Calculated properties

Task: estimate the MACE-MPA-0+D3(BJ) (machine-learned potential) result for Ag substituting for Mg in MgHgTe2 (space group P3m1) (1 in 9).
Answer: substitution energy E_sub 1.78 eV

Task: estimate the DFT (r2SCAN) result for In substituting for Cd (site 4 of 4) in Cd4ZnS4Se (space group Imm2) (1 in 12).
Answer: substitution energy E_sub 1.09 eV

Task: estimate the hybrid DFT (HSE06) result for Zn_{Ga} (10-fold site) in MoGa5 (space group C2/c) (on 1 of 30 sublattice sites) (remark: doubtful: it includes the strain energy of another functional's geometry).
Answer: substitution energy E_sub -0.16 eV

Q: What does DFT (r2SCAN) give for Li substituting for Cu in Cu2Al3 (space group P-3m1) (1 in 12) (remark: doubtful)?
A: The substitution energy E_sub is 0.70 eV.

Q: What does hybrid DFT (HSE06) give for Fe_{Ru} in Sc4RuPd3 (space group P4/mmm) (on 1 of 4 sublattice sites)?
A: The substitution energy E_sub is 2.46 eV.

Task: estimate the hybrid DFT (HSE06) result for Ga_{Cd} in CdBi2 (space group I4122) (on 1 of 8 sublattice sites).
Answer: substitution energy E_sub 0.24 eV

Q: What does MACE-MPA-0 (machine-learned potential) give for Ge_{As} in HfZrAs2S2 (space group C2) (on 1 of 10 sublattice sites)?
A: The substitution energy E_sub is 0.67 eV.

Task: estimate the optB86b-vdW result for S_{Se} in Bi3SbSeTe5 (space group R3m) (on 1 of 4 sublattice sites) (remark: doubtful: it includes the strain energy of another functional's geometry).
Answer: substitution energy E_sub -0.07 eV

Task: estimate the DFT (LDA) result for Cu substituting for Ir in V6IrNi (space group Pm-3) (1 in 4) (remark: doubtful: it includes the strain energy of another functional's geometry).
Answer: substitution energy E_sub 2.24 eV

Q: What does DFT-PBEsol give for Na_{Zn} in LiNbO3-type zinc metagermanate (on 1 of 8 sublattice sites)?
A: The substitution energy E_sub is 1.43 eV.

Q: What does r2SCAN+D3(BJ) give for Te_{P} in Ba4Au2AsP (space group P2/m) (on 1 of 4 sublattice sites)?
A: The substitution energy E_sub is -1.35 eV.

Task: estimate the DFT (r2SCAN) result for Mn_{Ta} in TaNb2Al (space group P4/mmm) (on 1 of 8 sublattice sites).
Answer: substitution energy E_sub 1.23 eV

Q: What does hybrid DFT (HSE06) give for N substituting for O (site 1 of 2) in Na3Ca2TaO6 (space group Fddd) (1 in 12)?
A: The substitution energy E_sub is 5.61 eV.

Q: What does hybrid DFT (HSE06) give for O_{C} (site 1 of 3) in Ti3MoC3N (space group R3m) (on 1 of 12 sublattice sites)?
A: The substitution energy E_sub is -3.16 eV.

Task: estimate the DFT-PBEsol result for Ta_{Hf} in Hf3Si (space group Pm-3n) (on 1 of 24 sublattice sites).
Answer: substitution energy E_sub 0.16 eV

Task: estimate the hybrid DFT (HSE06) result for Co_{Cu} in NaCuZrS3 (space group Cmcm) (on 1 of 6 sublattice sites).
Answer: substitution energy E_sub -0.33 eV

Q: What does r2SCAN+rVV10 give for Li_{Ti} in 1T-titanium disulphide (on 1 of 9 sublattice sites)?
A: The substitution energy E_sub is 4.80 eV.

Task: estimate the DFT (r2SCAN) result for S substituting for Se in RbAg3Se2 (space group P-3m1) (1 in 12).
Answer: substitution energy E_sub -0.03 eV

Q: What does r2SCAN+rVV10 give for Fe_{Mo} (next to 4 S and 2 Se) in Mo3VS4Se4 (space group Imm2) (on 1 of 6 sublattice sites)?
A: The substitution energy E_sub is 1.79 eV.

Q: What does BEEF-vdW give for Cr_{Fe} in FeCo2NiB4 (space group Pm) (on 1 of 4 sublattice sites) (remark: doubtful: it includes the strain energy of another functional's geometry)?
A: The substitution energy E_sub is 0.19 eV.

Q: What does MACE-MPA-0+D3(BJ) (machine-learned potential) give for C_{P} (site 2 of 2) in Nb2AsP (space group C2) (on 1 of 9 sublattice sites)?
A: The substitution energy E_sub is 2.95 eV.

Q: What does MACE-MPA-0 (machine-learned potential) give for Br_{S} (site 1 of 4) in WMo2SnS8 (space group P-6m2) (on 1 of 24 sublattice sites) (remark: doubtful: it includes the strain energy of another functional's geometry)?
A: The substitution energy E_sub is 0.90 eV.

Task: estimate the DFT (r2SCAN) result for Hf_{Zr} in ZrIrPtZn (space group I-4m2) (on 1 of 8 sublattice sites).
Answer: substitution energy E_sub -0.20 eV

Q: What does r2SCAN+D3(BJ) give for Sb_{Se} (site 2 of 2) in Hg4S3Se (space group P3m1) (on 1 of 6 sublattice sites)?
A: The substitution energy E_sub is 1.44 eV.